Simulation summary

Calculations on TiNbSb (space group P4/nmm) with vdW-DF-cx yield an electronic DOS in a window of about ±0.2 eV centered on the Fermi energy of 0.589 states/eV per atom, a modulus of rigidity (Hill average) of 81.00 GPa, a Young's modulus E in the Hill approximation of 205.2 GPa, a relative energy E_rel (reference: I4mm structure) of 14.80 meV atom⁻¹, a ν (Hill average) of 0.267 and an isotropic aggregate VP of 5.696 km s⁻¹.